First-principles data

| compound | system | method | nearest-neighbor distance from the molecule's Ti to surface H [angstrom] |
|---|---|---|---|
| Si(100) (2×1) reconstructed surface with every dimer atom capped by one H | TiBr4 adsorbed, supercell area of 1.18 nm² | r²SCAN+rVV10 | 2.98 |